Calculated properties

- Al4Pd5Sn2 (P-3m1): r²SCAN bulk modulus B 125 GPa